Simulation summary

PrMg12 (space group I4/mmm, No. 139) by DFT (r2SCAN) → ε″ (interband, 3 eV) 6.2, ε″ (interband, 5 eV) 1.1
Ru2NbIn (space group P4/mmm, No. 123) by DFT (r2SCAN) → ε″ (interband, 0.5 eV) 21, ε″ (interband, 0.75 eV) 17, ε″ (interband, 1 eV) 18, ε″ (interband, 1.25 eV) 22, ε″ (interband, 1.5 eV) 26, ε″ (interband, 2 eV) 35
YSc2Cu4Si4 (space group Immm) by DFT (r2SCAN) → ε″ (interband, 0.5 eV) 35, ε″ (interband, 0.75 eV) 22, ε″ (interband, 1 eV) 18, ε″ (interband, 1.25 eV) 16, ε″ (interband, 1.5 eV) 17, ε″ (interband, 2 eV) 21
protactinium diphosphide (space group P4/nmm, No. 129) by DFT (r2SCAN) → ε″ (interband, 0.5 eV) 26, ε″ (interband, 0.75 eV) 16, ε″ (interband, 1 eV) 15, ε″ (interband, 1.25 eV) 15, ε″ (interband, 1.5 eV) 16, ε″ (interband, 2 eV) 22
Sc2Mg2Ag (space group I4/mmm, No. 139) by DFT (r2SCAN) → ε″ (interband, 3 eV) 11, ε″ (interband, 5 eV) 5.1
InGa2Al2 (space group P4/mbm) by DFT (r2SCAN) → ε″ (interband, 0.5 eV) 191, ε″ (interband, 0.75 eV) 102, ε″ (interband, 1 eV) 67, ε″ (interband, 1.25 eV) 104, ε″ (interband, 1.5 eV) 53, ε″ (interband, 2 eV) 18
Nb8C2N (space group C2/m, No. 12) by DFT (r2SCAN) → ε″ (interband, 3 eV) 18, ε″ (interband, 5 eV) 11
TiVS4 (space group C2/m, No. 12) by r2SCAN+rVV10 → ε″ (interband, 0.5 eV) 21, ε″ (interband, 0.75 eV) 23, ε″ (interband, 1 eV) 8.5, ε″ (interband, 1.25 eV) 8.5, ε″ (interband, 1.5 eV) 9.0, ε″ (interband, 2 eV) 16
SrAu5 (space group P6/mmm, No. 191) by DFT (r2SCAN) → ε″ (interband, 0.5 eV) 38, ε″ (interband, 0.75 eV) 15, ε″ (interband, 1 eV) 10, ε″ (interband, 1.25 eV) 8.9, ε″ (interband, 1.5 eV) 7.9, ε″ (interband, 2 eV) 12
Ca2Rh5InGa2 (space group P4/mbm, No. 127) by DFT (r2SCAN) → ε″ (interband, 0.5 eV) 84, ε″ (interband, 0.75 eV) 44, ε″ (interband, 1 eV) 22, ε″ (interband, 1.25 eV) 20, ε″ (interband, 1.5 eV) 20, ε″ (interband, 2 eV) 17
BaCo2Al9 (space group P6/mmm, No. 191) by DFT (r2SCAN) → ε″ (interband, 0.5 eV) 8.6, ε″ (interband, 0.75 eV) 7.6, ε″ (interband, 1 eV) 14, ε″ (interband, 1.25 eV) 22, ε″ (interband, 1.5 eV) 30, ε″ (interband, 2 eV) 31
Mg6PdCu (space group I4/mmm) by DFT (r2SCAN) → ε″ (interband, 3 eV) 4.9, ε″ (interband, 5 eV) 2.1